Computed values

compound	space group	method	plasma energy [eV]	root-mean-square Fermi velocity [×10⁵ m/s]	figure of merit ρ_0λ [×10⁻¹⁶ Ω m²]	minimum plasma energy ħω_p [eV]	maximum plasma frequency [eV]	product of resistivity and electron mean free path along the most favourable axis [×10⁻¹⁶ Ω m²]
monoclinic Sc2WRuC3	Cm	r2SCAN	2.81	3.29	21.9	2.42	3.03	19.2